crystal, symmetry, case, theory, remark, result
V₂GaC MAX phase, -, -1.5% (0001) biaxial strain, HSE06, -, volume 11.4 Å³ per atom
InGaBP₃, P3m1, -1% [0001] uniaxial strain, PBEsol, -, lowest optical phonon at the zone centre (negative if imaginary) 53.65 cm⁻¹; mean lattice thermal conductivity at 300 K 7.870 W/(m K); lattice thermal conductivity across the c axis at 300 K 8.109 W/(m K); lattice thermal conductivity along the c axis at 300 K 7.391 W/(m K); mean lattice thermal conductivity at 300 K with a single isotope of each element 7.949 W/(m K)
In₂Al₂AsN₃, P3m1, -, LDA, -, formation energy -0.64 eV per atom
Al₃PAs₂, Imm2, -, r2SCAN, -, computed band gap 1.78 eV
Sc₂BiGaO, P4/mmm, -, LDA, -, volume 18.5 Å³ per atom
Li₂Sr₂PAs, P6̄m2, -, MACE-MPA-0 (machine-learned potential), -, shear modulus (Hill average) 30.75 GPa; Young's modulus (Hill average) 74.72 GPa; elastic constant C11 94.13 GPa; elastic constant C12 25.40 GPa; elastic constant C13 24.10 GPa; elastic constant C33 64.28 GPa
Ag₂InAlS₂Se₂, C2, -, r2SCAN, -, volume 24.5 Å³ per atom
InAl₂PAs₂, Immm, -, r2SCAN, without LO-TO splitting, highest zone-center phonon 280 cm⁻¹